Be12 Mo1 in I4/mmm, neutral Mo on the Be site (Mo_{Be}) (12-fold site), 52-atom cell | DFT (r2SCAN) | average outward displacement of the defect's nearest neighbors 0.092 angstrom | maximum host-atom displacement 0.249 angstrom
Ge2 Sb1 Ti5 in I4/mcm, neutral Ge on the Ti site (Ge_{Ti}) (11-fold site), 32-atom cell | DFT (r2SCAN) | average outward displacement of the defect's nearest neighbors 0.019 angstrom | maximum host-atom displacement 0.162 angstrom
Ag5In2Sn in Pmmm, neutral Ag-on-Sn antisite, 32-atom cell | DFT (r2SCAN) | average outward displacement of the defect's nearest neighbors -0.078 angstrom | maximum host-atom displacement 0.102 angstrom
Co2 Mn3 Ni5 Pt2 in Pm, neutral Mn vacancy defect (Vac_{Mn}) (next to 2 Co, 9 Ni and 1 Pt), 24-atom cell | DFT (r2SCAN) | average outward displacement of the defect's nearest neighbors -0.045 angstrom | maximum host-atom displacement 0.097 angstrom
C2 In1 Se1 Zr4 in P-6m2, neutral Zr vacancy defect (Vac_{Zr}) (site 2 of 2), 32-atom cell | DFT (r2SCAN) | average outward displacement of the defect's nearest neighbors 0.141 angstrom | maximum host-atom displacement 0.142 angstrom
Cu1 In2 Pd5 in Pbam, neutral In vacancy defect (Vac_{In}), 32-atom cell | DFT (r2SCAN) | average outward displacement of the defect's nearest neighbors -0.038 angstrom | maximum host-atom displacement 0.184 angstrom
Ga2 Sc5 Si1 in Fmmm, neutral Sc vacancy defect (Vac_{Sc}) (11-fold site), 32-atom cell | DFT (r2SCAN) | average outward displacement of the defect's nearest neighbors -0.055 angstrom | maximum host-atom displacement 0.371 angstrom
Si2 Ta3 in P4/mbm, neutral Ta on the Si site (Ta_{Si}), 30-atom cell | DFT (r2SCAN) | average outward displacement of the defect's nearest neighbors 0.078 angstrom | maximum host-atom displacement 0.151 angstrom
Ni1 Rh2 Ta1 in I4/mmm, neutral Ta vacancy defect (Vac_{Ta}), 32-atom cell | DFT (r2SCAN) | average outward displacement of the defect's nearest neighbors -0.041 angstrom | maximum host-atom displacement 0.075 angstrom
SrAl2Te4 in Cccm, neutral Al vacancy, 28-atom cell | DFT (r2SCAN) | average outward displacement of the defect's nearest neighbors -0.140 angstrom | maximum host-atom displacement 0.609 angstrom
W1 Zn6 in Fm-3m, neutral Zn on the W site (Zn_{W}), 28-atom cell | DFT (r2SCAN) | average outward displacement of the defect's nearest neighbors 0.042 angstrom | maximum host-atom displacement 0.042 angstrom
Ge1 Ni6 Ti1 in P4/mmm, neutral Ge on the Ti site (Ge_{Ti}), 32-atom cell | DFT (r2SCAN) | average outward displacement of the defect's nearest neighbors -0.007 angstrom | maximum host-atom displacement 0.037 angstrom
Ge5 Sn1 in P3m1, neutral Sn on the Ge site (Sn_{Ge}) (site 5 of 10), 48-atom cell | DFT (r2SCAN) | average outward displacement of the defect's nearest neighbors 0.112 angstrom | maximum host-atom displacement 0.139 angstrom
RbPbAs in P63mc, neutral As vacancy, 24-atom cell | DFT (r2SCAN) (remark: doubtful: the cell, or its vacuum, may be too small for this result) | average outward displacement of the defect's nearest neighbors 0.497 angstrom | maximum host-atom displacement 0.536 angstrom
Nb15 Ti1 in Pm-3m, neutral Nb vacancy defect (Vac_{Nb}) (site 1 of 4), 32-atom cell | DFT (r2SCAN) | average outward displacement of the defect's nearest neighbors -0.149 angstrom | maximum host-atom displacement 0.149 angstrom
MnAlGe in Pnma, neutral Al vacancy, 24-atom cell | DFT (r2SCAN) | average outward displacement of the defect's nearest neighbors -0.170 angstrom | maximum host-atom displacement 2.234 angstrom